Calculated properties

crystal	symmetry	case	method	ħω_min of the three I normal modes (frozen host) [meV]	ħω_2 of I in the frozen host (ω1 ≤ ω2 ≤ ω3) [meV]	vibrational quantum hν of I in a rigid host (stiffest of three modes) [meV]
IrO2	P42/mnm	interstitial I, most stable site, I next to 3 O and 1 Ir, host Ir displaced off the lattice sites	r²SCAN	23	29	31
TiSi2	Fddd	I trapped at a vacancy of Si, I next to 5 Ti and 9 Si	r²SCAN	21	21	24